Ta₂Pt (#140) was studied in HSE, where its calculated band gap equals 0.00 eV.